{"compound": "SnSSe", "space_group": "C2/m", "system": "two-dimensional crystal, 2-layer", "method": "rVV10", "EA [eV]": 5.6}
{"compound": "SnO", "space_group": "Pca21", "system": "two-dimensional crystal, 2-layer", "method": "EV93", "EA [eV]": 2.4, "lab value": "SnO (P4/nmm): electron affinity 3.8 eV (printed film about 4 nm thick, UPS)"}
{"compound": "BaCaCdAs2(110)", "space_group": "Cmc21", "system": "8.6 Å thick film", "method": "HISS", "EA [eV]": 2.0}
{"compound": "Zr2Pt2GaBi(110)", "space_group": "I-42d", "system": "8.9 Å thick film", "method": "hybrid DFT (HSE06)", "EA [eV]": 3.8}
{"compound": "AgPb2ClBr4", "space_group": "C2/m", "system": "(100) surface, 17.8 Å film", "method": "HSE12", "EA [eV]": 4.0}
{"compound": "Bi2Se2Te", "space_group": "Immm", "system": "(010) surface, 8.7 Å film", "method": "hybrid DFT (HSE06)", "EA [eV]": 4.8}
{"compound": "16H polytype of CdI2", "space_group": "P63mc", "system": "two-dimensional crystal, 3-layer", "method": "HSE12s", "EA [eV]": 3.7}
{"compound": "W3MoS7Se", "space_group": "Pm", "system": "sheet, 2 layers", "method": "r²SCAN+D3(BJ)", "remark": "doubtful", "EA [eV]": 3.9}
{"compound": "TiCl2", "space_group": "C2/m", "system": "two-dimensional crystal, layer number N = 1", "method": "rev-vdW-DF2", "EA [eV]": 4.5}
{"compound": "TlNO2(10-10)", "space_group": "P3121", "system": "15.9 Å thick film", "method": "MS1", "remark": "doubtful: the cells may differ in a second way, such as a distortion that only some of them made, so their differences needn't come from the stated change", "EA [eV]": 3.1}
{"compound": "ScSbSe2Te", "system": "neutral Se vacancy (next to 2 Sb and 1 Sc) in a sheet, 30-atom cell", "method": "HSEsol", "remark": "doubtful", "EA [eV]": 4.2}
{"compound": "La2AgP2O", "space_group": "C2/m", "system": "(110) surface, 12.1 Å film", "method": "hybrid DFT (HSE06)", "EA [eV]": 2.2}